Formula  Space group  Method  Result
AsFeMg2O6  R3  r2SCAN+SOC  orbital moments (spins along [0.06 1 0.02], Fe) 0.016 μB; orbital moments (spins along [1 0.41 0.33], Fe) 0.016 μB
Zr2FeAg  P4/mmm  r2SCAN+SOC  orbital moments (spins along c, Zr) -0.017 μB; orbital moments (spins along a, Zr) -0.017 μB; orbital moments (spins along a, Fe) 0.037 μB
Hf3Zr3VBi2  P-62m  r2SCAN+SOC  orbital moments (spins along c, Hf) -0.023 μB; orbital moments (spins along [210], Hf) -0.011 μB
MnO6Sr2Ta  C2/m  r2SCAN+SOC  orbital moments (spins along [0.86 −0.04 1], Mn) -0.030 μB; orbital moments (spins along [0.10 1 −0.90], Mn) -0.005 μB
MgVRh2  Fm-3m  r2SCAN+SOC  orbital moments (spins along a, V) 0.007 μB
GdOF  R-3m  r2SCAN+SOC  orbital moments (spins along c, Gd) 0.015 μB; orbital moments (spins along a, Gd) 0.016 μB
Fe4NiRh3  I4/mmm  r2SCAN+SOC  orbital moments (spins along c, Fe) 0.062 μB; orbital moments (spins along a, Fe) 0.064 μB
FeMn  Pmmn  r2SCAN+SOC  orbital moments (spins along c, Mn) 0.005 μB; orbital moments (spins along c, Fe) 0.051 μB; orbital moments (spins along a, Mn) 0.006 μB; orbital moments (spins along a, Fe) 0.046 μB